Computed values

compound & space group & case & method & remark & surface energy σ [J/m²] \\
\hline
NPdTi$_{2}$(11$\bar{2}$0) surface & R$\bar{3}$m & 8.8-Å-thick slab & DFT (PBEsol) & - & 2.24 \\
BaPb$_{4}$Se$_{5}$(010) surface & Immm & 9.3-Å-thick slab & PET-OMat-S (machine-learned potential) & - & 0.21 \\
AsGa$_{2}$N(11$\bar{2}$0) surface & R3m & 7.2-Å-thick slab & PET-OMAD-S (machine-learned potential) & - & 0.28 \\
VW8 & I4/mmm & (110) surface, 13.3 Å film & r2SCAN+rVV10 & - & 3.84 \\
FePtSc$_{2}$(110) surface & P4/mmm & 6.7-Å-thick slab & PET-OMat-S (machine-learned potential) & - & 1.48 \\
Ir$_{3}$Sn$_{2}$Ti$_{2}$(11$\bar{2}$0) surface & R3m & 11.0-Å-thick slab & DFT (PBEsol) & - & 1.49 \\
ScZrRuFe & F-43m & (110) surface, 11.1 Å film & vdW-DF-cx & doubtful: it includes the strain energy of another functional's geometry & 2.42 \\
Ag$_{3}$Te(0001) surface & P6$_{3}$/mmc & 4.7-Å-thick slab & HISS & doubtful: it includes the strain energy of another functional's geometry & 0.54 \\